slab model of the tetragonal HfO2 (101) surface (P42/nmc, free-standing, 6 cation layers), indexed on a 3.6 × 3.6 × 5.2 Å cell, bare, doped with 1 N for O and 1 F for O per 45 Å² cell, dopants in the second cation layer by r2SCAN+rVV10 (remark: this method missed its lab check; includes the doped film's leaving its phase; the doped film is only metastable with the dopants in the middle) → segregation energy relative to the middle of the film (negative if favorable) -1.095 eV per N
α-AlF3(11-20), reaction Al(CH3)* + F* + Al(CH3)3(g) → Al(CH3)2* + AlF(CH3)2(g) at a top Al atom (originally bonded to 5 F), 1.39 nm² cell by ωB97M-V//r2SCAN+rVV10 (remark: not checked against measurements; a state may be metastable) → reaction energy for uptake of the ligand 1.24 eV
aqueous complexation reaction [Y(H2O)8]³⁺ + H3SiO4⁻ = [Y(H3SiO4)(H2O)7]²⁺ + H2O, ligand, in any protonation state: silicate by r2SCAN-D4/SMD//B3LYP-D4 with no outer waters (remark: the same calculation in ωB97M-V/SMD missed its lab check; the method's mean absolute error on like measurements is 8.8 log units) → log10 of the stability constant at 25 °C 12.7
gas-phase dissociative electron attachment e⁻ + MoMe(CO)2 → MoMe(CO)⁻ + CO by CCSD(T)//ωB97X-D3(BJ) (remark: not checked against measurements; some of this molecule's thresholds have a large triples correction; a ground state's spin is unsure) → 0 K thermochemical threshold energy 0.68 eV
otherwise H-covered 4H-SiC(000-1), reaction SiH3* + H* → SiH2* + H2(g) (elimination from an adsorbed fragment; the group's H leaves with the other site's H) at two neighbouring top atoms (C-SiH3 and C-H), 0.98 nm² cell by r2SCAN+rVV10 (remark: its k-points omit Γ, so the gap may be too wide) → highest occupied orbital energy E_HOMO of the unreacted slab (vacuum level at zero) -4.56 eV, E_LUMO − E_vac of the slab before reaction -1.32 eV, slab HOMO energy vs. vacuum after reaction (any gas-phase product removed) -4.54 eV
Si–Si cleavage step in silicon wet etching by aqueous HF2⁻ with NH4⁺ (cluster model Si(SiH3)F2-SiH3), 3 further explicit waters, etchant at 1 mol/L, its parts already together, associative path by ωB97M-V/SMD//B3LYP-D4 (remark: this method missed its lab check) → electronic energy ΔE of the prereaction complex referenced to the free reactants -37.6 kJ mol⁻¹, electronic energy of transition state 1 (silicon–fluorine bond formation) referenced to the infinitely separated reactants -36.5 kJ mol⁻¹, electronic energy of intermediate 1 (adduct) referenced to the infinitely separated reactants -54.2 kJ mol⁻¹, electronic energy of IM2 (bond cleaved, new group attached to the centre) with respect to the isolated reactants 3.3 kJ mol⁻¹, electronic energy of the third intermediate relative to the separated reactants (with the bond broken and a new group on the center) -21.0 kJ/mol, electronic energy of the fourth transition state relative to the separated reactants (2 H transfers) -21.1 kJ/mol
a-In–Ga–Zn–O with cation ratio In:Ga:Zn = 1:1:2, O atom (bonded to 2 In and 2 Zn; 3.07 Å from the defect) at an O vacancy holding one H (charge +1; as H on metal; the missing O was bonded to 2 In and 2 Zn; nearest metals Zn at 1.9 Å, In at 2.1 Å, In at 2.5 Å, Zn at 3.0 Å and Ga at 3.4 Å) by HSE06 on r2SCAN geometries (remark: such values missed their lab check; a learned potential made the glass) → oxygen-17 quadrupolar coupling C_Q -2.44 MHz
P21/c HfO2 with 12.5% of the cations replaced by Fe, charge-balanced by O vacancies at 3.12% site concentration, stress-free, one quasi-random Hf28Fe4O62 cell by r2SCAN+rVV10 (remark: not checked against measurements) → average high-frequency dielectric constant ε∞ 4.73
reaction Ir(acac)(CO)2* → Ir(CH3C(O)CC(CH3)O)(CO)2* + H* on Ir(111) precovered with 2.5 acac per nm², 1.61 nm² cell, acac: acetylacetonate by harmonic transition-state theory on RPBE//rev-vdW-DF2 (remark: may be too fast, as any rise to the separated fragments isn't counted; the reactant is unbound in this method, so this means little) → log10(kf/s⁻¹) at 200 °C -10.3, log10(kf/s⁻¹) at 300 °C -6.5, log10(kf/s⁻¹) at 400 °C -3.7
the gas-phase protolysis SiH2Cl2 + H2O2 → SiHCl2OOH + H2 by ωB97M-V//ωB97X-D3(BJ) (remark: this method missed its lab check on activation energies) → enthalpy of activation at 298 K (singlet pathway, from separated reactants) 128.6 kJ mol⁻¹
a-In–Ga–Zn–O with cation ratio In:Ga:Zn = 3:1:2, Zn atom (bonded to 5 O; to 4 O without the defect; 3.11 Å from the defect) at interstitial H (charge -1; as a hydroxyl; nearest metals Ga at 2.4 Å, In at 2.6 Å, Zn at 2.7 Å, In at 2.7 Å and In at 2.9 Å) by r²SCAN (remark: such values missed their lab check; a learned potential made the glass; metals trap two of the electrons, and in HSE06 such forms are almost never as stable as charge +1; includes a lasting rearrangement of the glass) → nuclear quadrupole coupling constant C_Q of ⁶⁷Zn 22.7 MHz, η (EFG) 0.38
Si(111), with one H on each top Si atom, etch step (*Si)3SiH + H(g) → (*Si)2SiH2 + *Si• (H• breaking the Si-Si back bond), 1.15 nm² cell by r2SCAN+rVV10 → length of the newly formed Si-H bond in the product 1.51 Å
bond scission in a free B(CF3)2 molecule to form B(CF3) and CF3 by r2SCAN-D4//ωB97X-D3(BJ) (remark: not checked against measurements) → D_0 3.55 eV
gaseous Sc(SiMe3)3 by PBE0-D3(BJ) → electric dipole moment 3.59 D, ε_HOMO -5.55 eV, calculated E_gap (HOMO-LUMO) 3.55 eV, ZPVE 870.9 kJ mol⁻¹, molar entropy under standard conditions of pressure, 298 K 722 J/(mol K), harmonic frequency of the mode with the highest IR intensity 846 cm-1
XeF2 adsorbed at the a-Si3N4 surface with 4.3 nm⁻² NH2 and 4.3 nm⁻² NH, coverage 0.86 per nm², intact by HSE06-D3//r2SCAN+rVV10 (remark: not checked against measurements; one small patch, and a learned potential made the glass; the surface is metastable, as it has a lower form; at best metastable, as a reacted form is lower in r2SCAN+rVV10) → adsorption energy (negative if bound) -0.49 eV
gas-phase protolysis Ni(tmeda)Cl2 + CH3OH → Ni(tmeda)(CH3O)Cl + HCl, tmeda: tetramethylethylenediamine by ωB97X-D3(BJ) → new Ni–O bond length in the first product 1.87 Å, Ni–O Mayer bond order in the first product (new bond) 0.75, charge on Ni in the first product from Hirshfeld population analysis 0.30 e, H-Cl distance (new bond, second product) 1.28 Å, BO_Mayer(H–Cl) of the new bond in product 2 0.99
O_i in a-InGaZnO4 (quench rate 270 K/ps), at a site where it rests at charge 0 as a peroxide ion, with O bonded to Zn at 2.00 Å, In at 2.07 Å, Ga at 2.30 Å, and O bonded to Ga at 1.95 Å, In at 2.31 Å, In at 2.56 Å, Fermi level at the conduction band minimum, against ½O2 by HSE (remark: a learned potential made the glass; not checked against measurements, and a related check on crystals missed; one site in one model) → E_f (q = 0) 1.14 eV
CH3CCH adsorbed on Ni-terminated δ-Ni2Si(100) (axes b < a < c) by detailed balance with unit sticking on optB88-vdW//rev-vdW-DF2 (remark: the same calculation in rev-vdW-DF2 missed its lab check on binding energies) → base-10 logarithm of the desorption rate constant in s⁻¹ at 200 °C -2.1, base-10 logarithm of the desorption rate constant in s⁻¹ at 300 °C 1.2, base-10 logarithm of the desorption rate constant in s⁻¹ at 400 °C 3.5
aqueous cleavage of the Si-O bond of Si(OH)2-O in the ring Si(OH)2O(SiH2O)2 (a cluster model of strained SiO2) by water, 3 further explicit waters, in pure water, associative path by r2SCAN-D4/SMD//B3LYP-D4 (remark: this method missed its lab check) → G(reactant complex) − G(separated reactants) at 25 °C 8.6 kJ mol⁻¹, Gibbs energy of activation Δ‡G for TS1 measured from the isolated reactants (formation of the Si-O bond, 25 °C) 46.2 kJ mol⁻¹, G(first intermediate, adduct) − G(separated reactants) at 25 °C 42.6 kJ mol⁻¹, G(INT2, adduct) − G(separated reactants) at 25 °C 68.4 kJ mol⁻¹, G_rel of the product complex (25 °C, reference: infinitely separated reactants) -0.2 kJ mol⁻¹
amorphous In-Zn oxide (In:Zn = 5:1), O atom (bonded to 3 In; 3.63 Å from the defect) at an O vacancy (charge +2; the missing O was bonded to 3 In and 1 Zn; nearest metals Zn at 2.5 Å, In at 2.6 Å, In at 2.7 Å, In at 2.7 Å and In at 3.0 Å) by r²SCAN (remark: not checked against measurements; a learned potential made the glass; without the cell's charged background, about 0.2 eV higher per unit of positive charge; with the core hole its sign may differ) → initial-state O 1s core-level binding energy shift relative to the O average in the defect-free film -0.30 eV, initial-state O 1s core-level binding energy shift relative to the same atom in the defect-free structure 0.21 eV
CuAu-I AlGaAs2, Gd at the Ga position (Gd_Ga), an ordered alloy, in the growth that favours it most, with chemical potentials relative to the elements of -3.61 eV for Gd and -0.9 eV for Ga by r2SCAN with HSE06 band edges (remark: the defect may not keep this charge in a larger cell; the guest's 4f shell is frozen; not checked against measurements) → energy of formation for net charge -1 with the electron chemical potential at the VBM 4.65 eV
Be-doped InP (F-43m, 7.3×10²⁰ cm⁻³, 3.7% of In sites substituted), periodic array of neutral dopants, at the undoped r2SCAN+rVV10 lattice, no spin-orbit coupling by r²SCAN (remark: not checked against measurements) → Fermi energy below the valence band edge for jellium doping of the pure host to the same hole density 0.195 eV
Si-H bond cleavage in Si(GeH3)(SiH3)(OH)-H (SiGe cluster model) by aqueous HF, 3 further explicit waters, etchant at 1 mol/L, associative path by r2SCAN-D4/SMD//B3LYP-D4 (remark: this method missed its lab check; the change with temperature is unreliable) → log10(k_Eyring/s⁻¹) per bond at 80 °C with 1 mol/L etchant 3.5
Ru in P63/mmc, rhodium on a ruthenium site at an I1-type (0001) stacking fault by RPBE on r2SCAN geometries (remark: not checked against measurements; the reference site may not be converged) → segregation energy at the site closest to the fault plane (negative = bound) -0.109 eV